[r2SCAN] tetragonal NiPt2Sn (I4/mmm): volume = 15.2 Å³ per atom
[r²SCAN+rVV10] orthorhombic CaCsI3: volume = 44.6 Å³ per atom
[r²SCAN+rVV10] monoclinic Au2H6N2Sr (C2/m): volume = 13.1 Å³ per atom
[r²SCAN+rVV10] NaEuHgSb (F-43m): volume = 27.5 Å³ per atom
[r2SCAN] monoclinic Ag2La8Zn (C2/m): volume = 31.6 Å³ per atom
[r2SCAN] Zr5Ge2Bi2 (Cmce): volume = 22.1 Å³ per atom
[r²SCAN+U] monoclinic Co3Mn3O16Ti2 (Cm): volume = 10.2 Å³ per atom
[r²SCAN+rVV10] rhombohedral Cl6GeHgK2 (R3): volume = 27.2 Å³ per atom
[r²SCAN+U] monoclinic Mn9O20Ti (C2/m): volume = 11.1 Å³ per atom
[r2SCAN] hexagonal NbSiTi (P-62m): volume = 15.8 Å³ per atom
[r2SCAN] monoclinic Ag2Ba3Sr (C2/m): volume = 45.9 Å³ per atom
[r2SCAN] monoclinic CrKNO9U (P21/c): volume = 16.3 Å³ per atom
[r²SCAN+rVV10] cubic Br6KLuRb2 (Fm-3m): volume = 37.9 Å³ per atom
[r²SCAN+rVV10] K2AuInI6 (R3): volume = 39.1 Å³ per atom
[r2SCAN] tetragonal Au4Ca2CuGa3 (P-4m2): volume = 20.0 Å³ per atom
[r²SCAN+rVV10] monoclinic Cl8In2PaPb (P2/m): volume = 31.6 Å³ per atom